First-principles data

crystal & system & functional & remark & result \\
\hline
the reaction BH2OC(CF3)(CHC(CF3)(O))* → hfac* + BH2* on Ru(0001) & hfac: hexafluoroacetylacetonate & harmonic transition-state theory on RPBE//rev-vdW-DF2 & a lower, chelated state may have been missed & log10 of the forward rate constant in s⁻¹ (200 °C) 5.0; log10 of the forward rate constant in s⁻¹ (300 °C) 6.4; log10 of the forward rate constant in s⁻¹ (400 °C) 7.4 \\
the reaction Rh(CH2CHCHCH2)(Cp)* → Rh(Cp)* + CH2CHCHCH2* on Rh(111) & - & harmonic transition-state theory on rev-vdW-DF2 & this method missed its lab check on barriers; an adsorbate's ring lies on the surface, and has nearly left its metal; DFT didn't follow the whole path & log10 of the forward rate constant in s⁻¹ (200 °C) 6.1; log10 of the forward rate constant in s⁻¹ (300 °C) 7.3; log10 of the forward rate constant in s⁻¹ (400 °C) 8.1 \\
Ir(acac)3* ⟶ Ir(CH$_{3}$C(O)CC(CH$_{3}$)O)(acac)2* + H* over Ir(211) at a precoverage of 4.4 Al nm⁻² & 1.82 nm² cell, acac: acetylacetonate & harmonic transition-state theory on optB88-vdW//rev-vdW-DF2 & the same calculation in rev-vdW-DF2 missed its lab check on clean surfaces' barriers; may be too fast, as any rise to the separated fragments isn't counted & log10 of the forward rate constant in s⁻¹ (200 °C) 11.1; log10 of the forward rate constant in s⁻¹ (300 °C) 11.6; log10 of the forward rate constant in s⁻¹ (400 °C) 12.0; log10 of the reaction probability per collision from the gas (300 °C) 0.0 \\
reaction Ni(EtCp)2* → Ni(EtCp)* + (EtCp)* on Al/Ni-terminated NiAl(110) precovered with 4.9 C2H5 per nm² & 1.64 nm² cell & harmonic transition-state theory on RPBE//rev-vdW-DF2 & only an estimate, as no saddle converged; may be too fast, as any rise to the separated fragments isn't counted; the reactant is unbound in this method, so this means little & log10 of the forward rate constant in s⁻¹ (200 °C) -16.3; log10 of the forward rate constant in s⁻¹ (300 °C) -11.4; log10 of the forward rate constant in s⁻¹ (400 °C) -7.9 \\
CH$_{3}$CH$_{2}$I* → CH$_{3}$CHI* + H* on Mo(110) already carrying 10.7 × 10¹⁴ CO/cm² & 1.12 nm² cell & harmonic transition-state theory on rev-vdW-DF2 & this method missed its lab check on clean surfaces' barriers & log10 of the forward rate constant in s⁻¹ (200 °C) -2.5; log10 of the forward rate constant in s⁻¹ (300 °C) 0.1; log10 of the forward rate constant in s⁻¹ (400 °C) 1.9; log10 of the reaction probability per collision from the gas (300 °C, if the layer doesn't block it) -13.6 \\
CH$_{3}$C* → CH$_{3}$* + C* on Al/Ru-terminated RuAl(110) & - & harmonic transition-state theory on optB88-vdW//rev-vdW-DF2 & the same calculation in rev-vdW-DF2 missed its lab check on barriers & log10 of the forward rate constant in s⁻¹ (200 °C) -4.6; log10 of the forward rate constant in s⁻¹ (300 °C) -1.5; log10 of the forward rate constant in s⁻¹ (400 °C) 0.6; log10 of the backward rate constant in s⁻¹ (300 °C, per site at unit coverages) 3.5 \\
reaction Al(C2H5)2(dmap)* → Al(C2H5)(dmap)* + C2H5* on Al-terminated Ni2Al3(10-11) & dmap: 1-dimethylamino-2-propoxide & harmonic transition-state theory on rev-vdW-DF2 & this method missed its lab check on barriers; no saddle was found on the path & log10 of the forward rate constant in s⁻¹ (200 °C) 8.7; log10 of the forward rate constant in s⁻¹ (300 °C) 9.5; log10 of the forward rate constant in s⁻¹ (400 °C) 10.1; log10 of the backward rate constant in s⁻¹ (300 °C, per site at unit coverages) 3.9; log10 of the reaction probability per collision from the gas (300 °C) 0.0 \\